bare (0001) face of ruthenium, reaction [C2F3O2]* + HfCp(NMe2)3 → NMe2* + [C2F3O2]Hf(C5H5)(NMe2)2* (HfCp(NMe2)3 = (cyclopentadienyl)tris(dimethylamido)hafnium) at a full inhibitor layer of CF3COOH (bound by CF3COOH → C2O2F3* + ½ H2; 6.3 per nm²), 1.57 nm² periodic slab model by r2SCAN+rVV10 (remark: not checked against measurements; a surface atom is drawn up, over an unknown barrier; from a constrained structure, not a true saddle) => transition-state energy (relative to the separated reactants) 7.08 eV
bare C54-TiSi2(001), reaction RuCp2 → C10H9Ru* + H* (by C-H scission, with further changes of bonds; RuCp2 = bis(cyclopentadienyl)ruthenium), 1.57 nm² cell by optB88-vdW//r2SCAN+rVV10 (remark: r2SCAN+rVV10 missed its lab check on barriers; a higher saddle may lie on the way; other bonds change too; the slab has a lower form) => transition-state energy (relative to the separated reactants) -1.87 eV
amorphous Al2O3 with 7.2 OH/nm², reaction O-[C4H12NSi]* + MoOF4 → O-MoOF3* + [C4H12NSi]F at a full inhibitor layer of bis(dimethylamino)dimethylsilane (bound by SiMe2(NMe2)2 + H* → SiC4H12N* + C2H7N; 1.8 per nm²), 1.11 nm² periodic slab model by HSE06-D3(BJ)//r2SCAN+rVV10 (remark: not checked against measurements; from a constrained structure, not a true saddle; one patch of a glass that a learned potential made; other bonds change too; the slab has a lower form) => transition-state energy (relative to the separated reactants) 0.45 eV, activation barrier (from the adsorbed state) 1.83 eV
amorphous SiO2 with 4.1 OH/nm², reaction Mo(CO)6 → Mo(CO)5* + CO at a full inhibitor layer of (dimethylamino)trimethylsilane (bound by SiMe3(NMe2) + H* → SiC3H9* + C2H7N; 2.8 per nm²), less one molecule per cell,, 1.45 nm² periodic slab model by HSE06-D3(BJ)//r2SCAN+rVV10 (remark: not checked against measurements; one patch of a glass that a learned potential made; the slab has a lower form) => transition-state energy (relative to the separated reactants) 0.74 eV, activation barrier (from the adsorbed state) 1.43 eV, shift of the transition-state energy by the inhibitor (inhibited less uninhibited surface, each at its best site) 0.49 eV, reaction energy (from the separated reactants to the adsorbed products) 0.48 eV, reaction energy (from the separated reactants to the separated products) 0.67 eV
a-Si3N4 surface bearing 4.3 NH2 groups and 4.3 NH groups per nm², reaction N-H* + Hf(OtBu)4 → N-Hf(OtBu)3* + tBuOH (Hf(OtBu)4 = tetrakis(tert-butoxo)hafnium) at a full inhibitor layer of acetylacetone (enol) (bound by Hacac + NH2* → C5H7O2* + NH3; 3.4 per nm²), 1.16 nm² periodic slab model by HSE06-D3(BJ)//r2SCAN+rVV10 (remark: not checked against measurements; from a constrained structure, not a true saddle; its edge-sharing tetrahedra may be unusually reactive; one patch of a glass that a learned potential made; other bonds change too; the slab has a lower form) => transition-state energy (relative to the separated reactants) 7.56 eV, shift of the transition-state energy by the inhibitor (inhibited less uninhibited surface, each at its best site) 8.57 eV
bare W(110), reaction [C4H9N]H* + HfCp(NMe2)3 → [C4H9N]Hf(C5H5)(NMe2)2* + HNMe2 (HfCp(NMe2)3 = (cyclopentadienyl)tris(dimethylamido)hafnium) at a full inhibitor layer of butylamine (bound by BuNH2 → C4H10N* + ½ H2; 6.1 per nm²), 1.48 nm² cell by rev-vdW-DF2//r2SCAN+rVV10 (remark: not checked against measurements; from a constrained structure, not a true saddle) => transition-state energy (relative to the separated reactants) 12.23 eV, activation barrier (from the adsorbed state) 12.76 eV
amorphous HfO2 with 6.7 OH/nm², reaction [C6H13S]* + HfCp(NMe2)3 → NMe2* + [C6H13S]Hf(C5H5)(NMe2)2 (HfCp(NMe2)3 = (cyclopentadienyl)tris(dimethylamido)hafnium) at a full inhibitor layer of hexanethiol (bound by HexSH + OH* → C6H13S* + H2O; 4.2 per nm²), 1.19 nm² periodic slab model by optB88-vdW//r2SCAN+rVV10 (remark: not checked against measurements; a higher saddle may lie on the way; from a constrained structure, not a true saddle; one patch of a glass that a learned potential made) => transition-state energy (relative to the separated reactants) 1.86 eV, activation barrier (from the adsorbed state) 2.83 eV
hydrogenated amorphous silicon carbonitride (a-SiCN:H, 39 at.% H, Si36N22C28H54 cell), reaction Si-N + H2S → Si-SH + H-N of one molecule with one Si-N bond, one representative bond, d(Si–N) = 1.73 Å, attacked Si bound to 2 N + 2 C, leaving N to 1 H + 2 Si, angles to the bond at N = 121°, 123° by PBE0-D3(BJ) on r2SCAN+rVV10 geometries (remark: barely checked against measurements; the glass is a bond-switching model; probably about 0.2 eV too low, to judge by coupled cluster on molecules; the attacked bond doesn't fully break) => transition-state energy (relative to the free gas and the empty glass) 1.41 eV, activation barrier (from the molecule's lowest state beside the bond) 1.84 eV
amorphous TiO2, reaction Ti-O + H2O → Ti-OH + H-O of one molecule with one Ti-O bond, at one 1.92 Å bond picked as typical, with the attacked Ti bonded to 6 O, and the leaving O to 3 Ti at angles of 97° and 155° to the bond by rev-vdW-DF2 on r2SCAN+rVV10 geometries (remark: barely checked against measurements; a learned potential made the glass; other bonds change too; probably about 0.2 eV too low, to judge by coupled cluster on molecules; the search is unsure in glasses with a metal; the attacked bond doesn't fully break; a higher saddle may lie on the way) => transition-state energy (relative to the free gas and the empty glass) 1.12 eV, activation barrier (from the molecule's lowest state beside the bond) 0.64 eV
bare (111) face of copper, reaction Ru(EtCp)2 → Ru(EtCp)* + EtCp* (Ru(EtCp)2 = bis(ethylcyclopentadienyl)ruthenium) at a full inhibitor layer of trichloro(propyl)silane (bound by Si(nPr)Cl3 → SiC3H7Cl2* + Cl*; 2.0 per nm²), less one molecule per cell,, 1.48 nm² periodic slab model by optB88-vdW//r2SCAN+rVV10 (remark: not checked against measurements; an unconfirmed saddle; the inhibitors move aside, over an unknown barrier) => transition-state energy (relative to the separated reactants) -0.08 eV, activation barrier (from the adsorbed state) 1.30 eV, shift of the transition-state energy by the inhibitor (inhibited less uninhibited surface, each at its best site) 0.14 eV
pristine (100) surface of TiN, reaction [C5H4N]* + Ru(dmbd)(CO)3 → [C5H4N]Ru(dmbd)(CO)2* + CO (Ru(dmbd)(CO)3 = tricarbonyl(2,3-dimethylbutadiene)ruthenium) at a full inhibitor layer of pyridine (bound by pyridine → C5H4N* + ½ H2; 4.5 per nm²), 1.78 nm² periodic slab model by r2SCAN+rVV10 (remark: not checked against measurements; a structure isn't fully relaxed; from a constrained structure, not a true saddle) => transition-state energy (relative to the separated reactants) 5.62 eV
borophosphosilicate glass (Si28B6P4O75, B:P:Si = 3:2:14), reaction P=O + H2O → P(OH)-OH of one molecule with one P=O bond, at one 1.45 Å bond picked as typical, with the attacked P bonded to O at 1.45, O at 1.57, O at 1.57 and O at 1.58 Å, and the double bond's O to P at 1.45 Å, the 1st of 2 such by rev-vdW-DF2 on r2SCAN+rVV10 geometries (remark: barely checked against measurements; the glass is a bond-switching model; probably about 0.2 eV too low, to judge by coupled cluster on molecules) => transition-state energy (relative to the free gas and the empty glass) 0.85 eV